At the r2SCAN meta-GGA level, PrCo4B [P6/mmm] shows a 400–700 nm absorption cross section per volume of a sphere in water in the small-particle limit of 14 μm²/μm³ and a 700–1350 nm absorption cross section per volume of a sphere in water in the small-particle limit of 4.4 μm²/μm³. According to r2SCAN+U, LaTi(PO4)2 [C2] has a valence-band separation E_v1 − E_v2 within the VBM spin channel of 2.26 eV. According to r2SCAN+rVV10, C17H14O5S [P-1] has an E above hull of 222 meV per atom, an atomisation energy per atom of 5.14 eV atom⁻¹ and a D_calc of 1.48 g cm⁻³. At the r2SCAN meta-GGA level, La2Ni2AsP [P-6m2, No. 187] shows a La-site V_zz of -5.43 ×10²¹ V/m², an EFG asymmetry parameter η at the La site of 0.00, a La quadrupolar coupling constant C_Q (absolute value) of 27.0 MHz, a maximum lanthanum nuclear quadrupole resonance (NQR) frequency of 5.80 MHz, an As-site V_zz of -3.39 ×10²¹ V/m² and an EFG asymmetry parameter η at the As site of 0.00.